Simulation summary

compound; symmetry; case; functional; remark; result
α-Ga2O3; R-3c; Au on Ga's site; DD-RSH-CAM; -; spectral width of the emission at T = 300 K (e⁻ capture, initial q = +1) 0.85 eV
h-boron nitride; #194; Mg interstitial defect; HSE; "a lower state may be missing; the carriers may be the host's own; this method missed its lab check on levels"; 300 K emission peak width (FWHM) for capture of a VBM hole by the +1 charge state 0.84 eV
YAl3N4; Cm; interstitial Ni, an ordered alloy; DD-RSH-CAM; "a lower state may be missing; this method missed its lab check on levels"; 300 K emission peak width (FWHM) for capture of a VBM hole by the +1 charge state 0.65 eV
ordered Hf0.5Zr0.5O2; #4; S at the O position, an ordered alloy, on the 2a site with 2 Zr + 1 Hf + 1 O neighbours at a mean 2.21 Å; HSE; a charge may not be stable; 300 K emission peak width (FWHM) for capture of a VBM hole by the -1 charge state 0.55 eV
hexagonal cadmium monosulfide; -; N at the S position; DD-RSH-CAM; this method missed its lab check on levels; spectral width of the emission at T = 300 K (e⁻ capture, initial q = 0) 0.51 eV
cubic scandium sesquioxide; -; Cr at the Sc position, on the 8a site with 6 O neighbours at a mean 2.12 Å; HSE; this method missed its lab check on levels; spectral width of the emission at T = 300 K (e⁻ capture, initial q = +1) 0.71 eV
ferroelectric lithium metaniobate; #161; Zn interstitial defect; DD-RSH-CAM; "a lower state may be missing; the guest may have taken a host atom's site; this method missed its lab check on levels"; 300 K emission peak width (FWHM) for capture of a VBM hole by the +1 charge state 0.73 eV
LiNbO3-type lithium metatantalate; -; Ti at the Li position; HSE; this method missed its lab check on levels; 300 K emission peak width (FWHM) for capture of a VBM hole by the +2 charge state 0.74 eV
rutile SnO2; P42/mnm; Rh on Sn's site; HSE; -; spectral width of the emission at T = 300 K (e⁻ capture, initial q = +1) 0.55 eV
InAl7N8; Cm; Gd on In's site, an ordered alloy; HSE; -; spectral width of the emission at T = 300 K (e⁻ capture, initial q = +1) 0.57 eV
ordered InAs0.25P0.75; #215; Ti interstitial defect, an ordered alloy; HSE; "a lower state may be missing; this method missed its lab check on levels"; spectral width of the emission at T = 300 K (e⁻ capture, initial q = +3) 0.22 eV
4H-carborundum; -; Cu at the C position, on the 2a site with 4 Si neighbours at a mean 1.89 Å; HSE; this method missed its lab check on levels; 300 K emission peak width (FWHM) for capture of a VBM hole by the 0 charge state 0.45 eV